Calculated properties

Ba2ZrSnP2Cl2, sheet by DFT (PBEsol) (remark: doubtful: the cell and its end members may not have kept one structure) → alloy formation energy referenced to the corresponding BaSnPCl and BaZrPCl sheets -68.37 meV atom⁻¹
Ba4Zr3SnP4Cl4, sheet by DFT (PBEsol) (remark: doubtful: the cell and its end members may not have kept one structure) → alloy formation energy referenced to the corresponding BaSnPCl and BaZrPCl sheets 33.29 meV atom⁻¹